Task: estimate the r2SCAN+rVV10 result for Ga2TeS2 [I41md].
Answer: ratio of bulk to shear moduli (K/G) 1.37, longitudinal elastic wave velocity (v_l) 3.85 km s⁻¹, transverse sound velocity 2.34 km s⁻¹, average sound velocity 2.59 km s⁻¹, Debye temperature θ_D 262 K and amorphous limit of the lattice thermal conductivity 0.55 W/(m·K)

Q: What does r²SCAN give for MnNiAs [P-62m] (remark: metallic, and in good metals electrons carry most of the heat)?
A: The ratio of bulk to shear moduli (K/G) is 2.30, the longitudinal elastic wave velocity (v_l) is 4.94 km s⁻¹, the transverse sound velocity is 2.59 km s⁻¹, the average sound velocity is 2.90 km s⁻¹, the Debye temperature θ_D is 361 K and the amorphous limit of the lattice thermal conductivity is 0.99 W/(m·K).

Q: What does r²SCAN give for Ni7Pt2Cu [P-1] (remark: metallic, and in good metals electrons carry most of the heat)?
A: The ratio of bulk to shear moduli (K/G) is 2.27, the longitudinal elastic wave velocity (v_l) is 5.12 km s⁻¹, the transverse sound velocity is 2.70 km s⁻¹, the average sound velocity is 3.01 km s⁻¹, the Debye temperature θ_D is 394 K and the amorphous limit of the lattice thermal conductivity is 1.1 W/(m·K).

Q: What does r2SCAN+rVV10 give for ordered Hg0.5Cd0.5Se [Cm]?
A: The ratio of bulk to shear moduli (K/G) is 3.98, the longitudinal elastic wave velocity (v_l) is 3.24 km s⁻¹, the transverse sound velocity is 1.41 km s⁻¹, the average sound velocity is 1.59 km s⁻¹, the Debye temperature θ_D is 155 K and the amorphous limit of the lattice thermal conductivity is 0.36 W/(m·K).

Q: What does r²SCAN give for WTe3O12 [P2]?
A: The ratio of bulk to shear moduli (K/G) is 2.16, the longitudinal elastic wave velocity (v_l) is 4.76 km s⁻¹, the transverse sound velocity is 2.55 km s⁻¹, the average sound velocity is 2.84 km s⁻¹, the Debye temperature θ_D is 358 K and the amorphous limit of the lattice thermal conductivity is 0.98 W/(m·K).

Q: What does r²SCAN give for FeSn4 [I4/mmm] (remark: metallic, and in good metals electrons carry most of the heat)?
A: The ratio of bulk to shear moduli (K/G) is 1.65, the longitudinal elastic wave velocity (v_l) is 3.92 km s⁻¹, the transverse sound velocity is 2.27 km s⁻¹, the average sound velocity is 2.52 km s⁻¹, the Debye temperature θ_D is 260 K and the amorphous limit of the lattice thermal conductivity is 0.57 W/(m·K).

Q: What does r2SCAN+rVV10 give for MgBeSn2As4 [I-4]?
A: The ratio of bulk to shear moduli (K/G) is 1.88, the longitudinal elastic wave velocity (v_l) is 4.68 km s⁻¹, the transverse sound velocity is 2.61 km s⁻¹, the average sound velocity is 2.91 km s⁻¹, the Debye temperature θ_D is 298 K and the amorphous limit of the lattice thermal conductivity is 0.65 W/(m·K).

Q: What does r2SCAN+rVV10 give for CaSn2Te3 [Immm]?
A: The ratio of bulk to shear moduli (K/G) is 1.67, the longitudinal elastic wave velocity (v_l) is 3.77 km s⁻¹, the transverse sound velocity is 2.18 km s⁻¹, the average sound velocity is 2.42 km s⁻¹, the Debye temperature θ_D is 226 K and the amorphous limit of the lattice thermal conductivity is 0.45 W/(m·K).